Simulation summary

Calculations on Sr₄V₂O₉ [P3̄c1, trigonal] with DFT-r2SCAN yield a volume per atom of 14.2 Å³ per atom.
With DFT-r2SCAN, we obtain for a random solid solution of AgAlSe₁.₂₅S₀.₇₅ [I4̄2d, tetragonal] a volume per atom of 23.3 Å³ per atom.
With r²SCAN+U, we obtain for VWO4 [Cmmm] a volume per atom of 10.9 Å³ per atom.
Calculations on VMo₂O₆ [P4₂/mnm, tetragonal] with r²SCAN+U yield a volume per atom of 11.0 Å³ per atom.